According to DFT-r2SCAN, Ga2SiSe (space group I-42d, #122) has a single-crystal elastic constant C33 of 103.8 GPa, a single-crystal elastic constant C44 of 47.67 GPa, a Voigt-Reuss-Hill Poisson ratio ν_VRH of 0.253, a longitudinal acoustic velocity (polycrystalline average) of 5.112 km/s, a speed of sound (shear waves, polycrystal) of 2.940 km/s and a θ_D from elastic constants of 341.2 K.

According to DFT-r2SCAN, a Pb-for-In substitution (Pb(In)) (site 3 of 3) in ordered In0.375Ga0.125Al0.5As (space group Cm, #8) (substitution level 1/6) has a cell parameter a of 27.15 angstrom, a unit-cell edge length b of 4.127 angstrom, a lattice constant c of 7.202 angstrom, an average nearest-neighbor distance at the 4-coordinate dopant site of 2.758 angstrom and a change in cell volume per atom of 1.283 %.